With HSE06 hybrid DFT, we obtain for LiNi3AlO5 (space group C2/m) (temperature: 300) a fraction of the scattering of heat-carrying phonons arising from four-phonon (4ph) processes in an HSE06 Boltzmann transport calculation at 300 K of 11.0 % and a phonon mean free path at 50% cumulative lattice thermal conductivity at 300 K (BTE, HSE06) of 49.7 nm. With HSE06 hybrid DFT, we obtain for F$_6$Ni$_2$Sr (space group P$\bar{3}$1m) (temperature: 300) a fraction of the scattering of heat-carrying phonons arising from four-phonon (4ph) processes in an HSE06 Boltzmann transport calculation at 300 K of 7.8 % and a phonon mean free path at 50% cumulative lattice thermal conductivity at 300 K (BTE, HSE06) of 25.4 nm. With HSE06 hybrid DFT, we obtain for bismuth nickel manganese oxide (space group C2/c) (temperature: 300) a fraction of the scattering of heat-carrying phonons arising from four-phonon (4ph) processes in an HSE06 Boltzmann transport calculation at 300 K of 14.8 % and a phonon mean free path at 50% cumulative lattice thermal conductivity at 300 K (BTE, HSE06) of 16.1 nm. Calculations on Ge2Se3 (space group R-3m) with HSE06+D3 yield a fraction of the scattering of heat-carrying phonons arising from four-phonon (4ph) processes in an HSE06 Boltzmann transport calculation at 300 K of 5.8 % and a phonon mean free path at 50% cumulative lattice thermal conductivity at 300 K (BTE, HSE06) of 10.2 nm. With HSE06 hybrid DFT, we obtain for O$_8$P$_2$TiV (space group C2/m) (temperature: 300) a fraction of the scattering of heat-carrying phonons arising from four-phonon (4ph) processes in an HSE06 Boltzmann transport calculation at 300 K of 3.4 % and a phonon mean free path at 50% cumulative lattice thermal conductivity at 300 K (BTE, HSE06) of 41.0 nm. With HSE06 hybrid DFT, we obtain for Cu$_2$MoO$_5$ (space group C2/m) (temperature: 300) a fraction of the scattering of heat-carrying phonons arising from four-phonon (4ph) processes in an HSE06 Boltzmann transport calculation at 300 K of 35.0 % and a phonon mean free path at 50% cumulative lattice thermal conductivity at 300 K (BTE, HSE06) of 6.1 nm. With HSE06 hybrid DFT, we obtain for GdAgTe2 (space group P-421m) (temperature: 300) a fraction of the scattering of heat-carrying phonons arising from four-phonon (4ph) processes in an HSE06 Boltzmann transport calculation at 300 K of 11.1 % and a phonon mean free path at 50% cumulative lattice thermal conductivity at 300 K (BTE, HSE06) of 19.3 nm. With HSE06 hybrid DFT, we obtain for CrFeMgO$_4$ (space group P4$_1$22) (temperature: 300) a fraction of the scattering of heat-carrying phonons arising from four-phonon (4ph) processes in an HSE06 Boltzmann transport calculation at 300 K of 2.1 % and a phonon mean free path at 50% cumulative lattice thermal conductivity at 300 K (BTE, HSE06) of 154.9 nm. Calculations on Cl$_7$SV$_3$ (space group P3m1) (temperature: 300) with HSE06+D3 yield a fraction of the scattering of heat-carrying phonons arising from four-phonon (4ph) processes in an HSE06 Boltzmann transport calculation at 300 K of 6.3 % and a phonon mean free path at 50% cumulative lattice thermal conductivity at 300 K (BTE, HSE06) of 37.3 nm. Calculations on Bi$_2$NiO$_6$ (space group P4$_2$/mnm) (temperature: 300) with HSE06 hybrid DFT yield a fraction of the scattering of heat-carrying phonons arising from four-phonon (4ph) processes in an HSE06 Boltzmann transport calculation at 300 K of 4.7 % and a phonon mean free path at 50% cumulative lattice thermal conductivity at 300 K (BTE, HSE06) of 56.6 nm. Calculations on Li2VF4 (space group Imma) (temperature: 300) with HSE06 hybrid DFT yield a fraction of the scattering of heat-carrying phonons arising from four-phonon (4ph) processes in an HSE06 Boltzmann transport calculation at 300 K of 12.9 % and a phonon mean free path at 50% cumulative lattice thermal conductivity at 300 K (BTE, HSE06) of 13.8 nm. With HSE06 hybrid DFT, we obtain for IrMg$_3$O$_6$ (space group R$\bar{3}$) (temperature: 300) a fraction of the scattering of heat-carrying phonons arising from four-phonon (4ph) processes in an HSE06 Boltzmann transport calculation at 300 K of 6.1 % and a phonon mean free path at 50% cumulative lattice thermal conductivity at 300 K (BTE, HSE06) of 32.7 nm.